First-principles data

monoclinic HfO₂ (P2₁/c, #14), V_{O}-Sn_{Hf} associate, 3-fold Hf-coordinated O site, mean distance 2.08 Å, total magnetic moment 0 μB for q = +2 and 1 μB for q = +1, metastable configuration for q = +2
functional: HISS
remark: one charge is never the lowest (negative U); the host also self-traps holes; such values missed their lab check
vertical emission energy if radiative (hole capture at charge +1): 2.24 eV
vertical photoionization energy (hole release from charge +2): 5.44 eV